DFT results

- bromellite (BeO), F-for-O substitution, [defect] = 1×10²⁰ cm⁻³, q = +1, ignoring scattering from mobile carriers: r2SCAN + T-matrix and Boltzmann transport (remark: this method missed its lab check on dopants that give free carriers; the defect's scattering is probably a little low) in-plane (⊥ c) lattice thermal conductivity at room temperature 235 W/(m K), κ$_L$ ∥ c at room temperature 240 W/(m K)
- the gas-phase dissociation SiCl2(OMe) → SiCl(OMe) + Cl: B2GP-PLYP-D3(BJ)//ωB97X-D3(BJ) (remark: not checked against measurements) bond dissociation energy at 0 K 2.69 eV
- the reaction SiI2CH3* → CH3* + SiI2* on Si-terminated TiSi(210) (axes b < c < a): harmonic transition-state theory on rev-vdW-DF2 (remark: this method missed its lab check on barriers; a bond is so stretched that an adsorbate may be little more than its pieces; further bonds break past the saddle) log10 of the reverse rate constant in s⁻¹ at 300 °C, per site at unit coverages 2.3
- Si(111), with one F on each top Si atom, etch step (*Si)SiF3 + HCl(g) → *SiH + SiClF3(g) (HCl breaking the last Si-Si back bond; once the site has reacted with 2 F2), 1.15 nm² cell: rev-vdW-DF2//r2SCAN+rVV10 (remark: r2SCAN+rVV10 missed its lab check on barriers; a lower path may exist; an adsorbed atom starts beneath the surface; other bonds change too) activation barrier relative to the adsorbed reactants 1.46 eV, transition-state energy relative to the separated reactants 1.36 eV, maximum energy increase from any state to any later state along the reaction path, counting desorption 1.46 eV
- amorphous Si3N4 with 4.3 NH2 and 4.3 NH per nm², Mo(CO)6 adsorbed, 1.16 nm² cell, gas at 10 Pa: transition-state theory on HSE06-D3(BJ)//r2SCAN+rVV10 (remark: not checked against measurements; one patch of a glass that a learned potential made; the slab has a lower form) log10 θ$_{mol}$,eq (fractional, non-reactive) at 250 °C -7.3
- wurtzite AlN with Mg on 33.3% of the cation sites and V on 16.7% of the cation sites, stress-free, one quasi-random Al24Mg16V8N48 cell: PBEsol (remark: the gap is narrow, which makes responses unsure) longitudinal sound velocity v$_{33}$^D 8.02 km/s
- a-InGaZnO$_4$ obtained at a quenching rate of 270 K ps⁻¹, Zn atom (bonded to 4 O; 3.93 Å from the defect) at interstitial H (charge -1; as a hydroxyl; nearest metals Zn at 2.6 Å, In at 2.6 Å, In at 2.7 Å, Ga at 3.0 Å and In at 3.4 Å): HSE06 on r2SCAN geometries (remark: such values missed their lab check; a learned potential made the glass; metals trap two of the electrons, and in HSE06 such forms are almost never as stable as charge +1) ⁶⁷Zn quadrupolar coupling constant C_Q 43.3 MHz
- an O vacancy near the interface of SiO2 on the polar faces of 4H-SiC, 0.9 Å into the amorphous SiO2 from interface 1, the Si face, (0001), of 4H-SiC against SiO2: HSE06 (remark: one site in one model; this method missed its lab check) ε(+2/0) − E$_{VBM}$, 4H-SiC 0.35 eV
- gaseous CuCl(OH2), name: aquachlorocopper: ωB97M-V//ωB97X-D3(BJ) (remark: not checked against measurements) vertical EA 0.36 eV, EA_ad (anion is a loosely bound fragment complex) 0.55 eV, VDE (fragmented anion, loosely held together) 1.82 eV
- an isolated pair of neutral Se and Sr atoms, lowest electronic state found, relative to the separate atoms: scalar-relativistic LDA (remark: not checked against measurements) interatomic potential at 0.3 Å 8239.2 eV, interatomic potential at 0.35 Å 5568.3 eV, interatomic potential at 0.4 Å 3856.4 eV, interatomic potential at 0.45 Å 2759.3 eV, interatomic potential at 0.5 Å 2047.2 eV, interatomic potential at 0.6 Å 1119.3 eV
- the gas-phase reaction Nb(OEt)5 → NbH(OEt)4 + MeCHO: ωB97M(2)//PBE0-D3(BJ) (remark: not checked against measurements; the saddle lies below the separated products) ΔH‡ (298 K), one step 167.4 kJ/mol
- decomposition of adsorbed SiHN(C(CH$_3$)(NCH$_3$))(CH$_3$) to adsorbed N,N'-dimethylacetamidinate and adsorbed SiH over the Ru/Si-terminated (110) surface of RuSi in the CsCl structure, Me-amd: N,N'-dimethylacetamidinate: r2SCAN+rVV10//rev-vdW-DF2 (remark: the same calculation in rev-vdW-DF2 missed its lab check) activation barrier relative to the adsorbed reactant 0.48 eV
- InMe3 adsorbed on Ge(100)-(2×1), with one Cl on each dimer atom, adsorbed as the whole molecule, 0.78 per square nanometre: RPBE-D3//r2SCAN+rVV10 (remark: not checked against measurements; at best metastable, as a reacted form is lower in r2SCAN+rVV10) adsorption energy (negative if bound) -0.33 eV
- gas-phase dissociative electron attachment e⁻ + NHtBu → NtBu⁻ + H, parent molecule: tert-butylaminyl radical: PBE0-D3(BJ)//ωB97X-D3(BJ) (remark: not checked against measurements) thermodynamic threshold energy at 0 K 3.36 eV
- CoAl/AlN/CoAl stack in short circuit ((0001)-oriented wurtzite film, Al-terminated (001) electrodes), single-domain film of 8 cation layers, abrupt interfaces, CsCl-type CoAl coherently strained to the film: r2SCAN+rVV10 (remark: this method missed its lab check; includes any change in the interface's bonding) electron barrier change ΔΦ$_n$ upon polarization switching (away from the electrode minus toward it) -1.17 eV, n-type SBH difference between polarization states (away from minus toward the electrode, scaled to large film thickness) -1.12 eV, screening length λ$_{eff}$ -0.037 Å
- gaseous RuF2(CO)2, name: dicarbonyldifluororuthenium: ωB97M-V//ωB97X-D3(BJ) (remark: not checked against measurements; a ground state's spin is unsure) vertical ionisation energy (VIE) 10.08 eV, first adiabatic ionization energy 8.90 eV, vertical EA 1.75 eV, electron affinity E(optimized neutral) − E(optimized anion) 3.24 eV
- HfNCl* → HfN* + Cl* on the Hf/N-terminated HfN(100) surface: RPBE//rev-vdW-DF2 (remark: the program warned about an electronic state) activation barrier relative to the adsorbed reactant 0.66 eV
- clean copper (111) surface, reaction HCOOH → CHO2* + H* (by C-H scission), 0.88 nm² surface unit cell, gas-phase pressure of 10 Pa: transition-state theory on rev-vdW-DF2//r2SCAN+rVV10 (remark: this method missed its lab check on sticking probabilities; with estimated vibrations) log10 of the rate constant from the adsorbed state in s⁻¹ at 250 °C 3.0
- gas-phase dissociation IrMeCl3⁺ → IrCl3 + CH3⁺: ωB97M-V//ωB97X-D3(BJ) (remark: not checked against measurements) ΔE$_{diss}$(0 K) 3.01 eV
- amorphous Y2O3 on amorphous SiO2, O atom (bonded to 1 Si at 1.61 Å and 3 Y at 2.33 to 2.79 Å; at the interface) in a stack: HSE06 ΔSCF (remark: atoms' shifts narrowly missed their lab check; one small model of the interface) oxygen 1s binding energy minus its average over the interior of the amorphous Y$_2$O$_3$ layer 2.29 eV
- wurtzite-type Al$_{0.67}$Sc$_{0.33}$N containing Hf at 12.5% of cation sites and charge-balancing cation vacancies at 4.17% of cation sites, relaxed lattice parameters and positions (zero stress), one Al$_{24}$Sc$_{16}$Hf$_6$N$_{48}$ SQS, no configurational averaging: HSE06 (remark: not checked against measurements) unit-cell edge length a 3.390 Å, c-axis lattice parameter 4.787 Å
- reaction TaCl5(g) + 13/2 Si2Cl6(g) → TaSi2(s) + 11 SiCl4(g): RPBE//rev-vdW-DF2 (remark: this method missed its lab check, putting depositions too far uphill) reaction energy from total electronic energies -1.78 eV, Gibbs free energy of reaction at 200 °C and 1 bar partial pressure of each gas -3.57 eV, Gibbs free energy of reaction at 300 °C and 1 bar partial pressure of each gas -3.89 eV, Gibbs free energy of reaction at 400 °C and 1 bar partial pressure of each gas -4.19 eV
- reaction HI* + Cl* → HCl* + I* on W(110): r2SCAN+rVV10//rev-vdW-DF2 (remark: the same calculation in rev-vdW-DF2 missed its lab check) E$_{act}$ vs. separately adsorbed reactants 0.24 eV
- cubic diamond (C), substitutional Cu atom, charge 0, spin 3/2, about Td symmetry, nucleus: Cu with 4 C at 1.79 Å, part of the defect and with the most spin: HSE06 (remark: transition-metal guests' couplings missed their lab check; much of the isotropic part may be the PAW potential's error; the orbital term is left out, and may be large) principal value of A(⁶³Cu) closest to zero -164 MHz, ⁶³Cu principal hyperfine coupling constant (intermediate in magnitude) -164 MHz, largest-magnitude principal value of the ⁶³Cu hyperfine tensor -164 MHz, core-electron part A$_{1c}$ of the ⁶³Cu contact hyperfine coupling -32.3 MHz
- alpha-quartz SiO$_2$, F interstitial defect paired with an As-for-Si substitution, q = +1, S = 1/2, approximately C1 symmetry: r2SCAN on HSE06 geometries spin population summed over all As atoms 0.00 electrons, spin population summed over all F atoms 0.50 electrons, spin population summed over all O atoms 0.51 electrons, spin population summed over all Si atoms -0.01 electrons
- Chevrel-phase TlMo$_6$Se$_8$, r²SCAN geometry: r2SCAN + Boltzmann transport with a constant relaxation time (remark: this method missed its lab check on Hall coefficients for a constant mean free path; a component's sign depends on the scattering that is assumed) normal Hall coefficient at 295 K (low field along a, negative for n-type conduction) 8.12 ×10⁻¹⁰ m³/C, ordinary Hall resistivity per unit field ρ$_H$/B at 295 K for weak B along c (negative for electron-like conduction) 10.3 ×10⁻¹⁰ m³/C, ordinary Hall effect (OHE) coefficient averaged over orientations at 295 K (weak field, negative for electrons) 8.86 ×10⁻¹⁰ m³/C
- bare monoclinic HfO2(-111), band of the symmetric C-H stretch of CH3 bonded to Si (3 modes per cell) at the reacting site after the step SiMe3(NMe2) → SiMe3* + NMe2*, 1.3 nm² cell: PBEsol (remark: not checked against measurements; the product may have lower forms; rough, from few k-points) integrated IR absorption intensity per cell, summed over both in-plane polarisations 9.0 km/mol
- WC [P$\bar{6}$m2], Ag diffusion via vacancies, on the C sublattice, in a pair with one C vacancy: optB86b-vdW on r2SCAN geometries (remark: not checked against measurements; an upper bound; activation energies built on it missed their lab check) activation energy for migration within the (001) plane 3.49 eV, upper limit on the migration energy for diffusion in all three dimensions 4.99 eV, highest transition-state energy among the impurity hops, referenced to the ground-state impurity–vacancy complex 1.66 eV
- clean ruthenium (0001) surface, reaction HfCpCl3 → Hf(C5H5)Cl2* + Cl* (HfCpCl3 = trichloro(cyclopentadienyl)hafnium) at a full inhibitor layer of (dimethylamino)trimethylsilane (bound by SiMe3(NMe2) → SiC5H14N* + ½ H2; 1.9 per nm²), supercell area of 1.57 nm²: r2SCAN+rVV10 (remark: not checked against measurements; from a constrained structure, not a true saddle; the inhibitors move aside, over an unknown barrier; the top may be a constrained point on the way into the layer) transition-state energy relative to the separated reactants -0.09 eV, ΔE$_{TS}$, inhibited minus uninhibited surface, each at its best site 2.79 eV
- Al$_2$O$_3$ glass, reaction Al-O + HF → Al-F + H-O of one molecule with one Al-O bond, lowest among the bonds of this kind examined: PBE0-D3(BJ) on r2SCAN+rVV10 geometries (remark: barely checked against measurements; a learned potential made the glass; probably about 0.2 eV too low, to judge by coupled cluster on molecules; the search is unsure in glasses with a metal; the molecule may have easier ways to react) energy of the activated complex relative to the free gas and the bare glass -0.42 eV
- clean molybdenum (110) surface, reaction [C6H17N2Si]* + Ru(EtCp)2 → EtCp* + [C6H17N2Si]Ru(EtCp)* (Ru(EtCp)2 = bis(ethylcyclopentadienyl)ruthenium) at a full inhibitor layer of bis(dimethylamino)dimethylsilane (bound by SiMe2(NMe2)2 → SiC6H17N2* + ½ H2; 2.0 per nm²), supercell area of 1.54 nm²: rev-vdW-DF2//r2SCAN+rVV10 (remark: not checked against measurements; from a constrained structure, not a true saddle) transition-state energy relative to the separated reactants 4.70 eV, activation energy from the adsorbed state 5.38 eV
- gaseous InMeCl⁺, singlet, cation of: chloro(methyl)indium: ωB97X-D3(BJ) In Hirshfeld charge 0.97 e, net Hirshfeld charge on the Me ligand 0.11 e, Cl Hirshfeld charge -0.08 e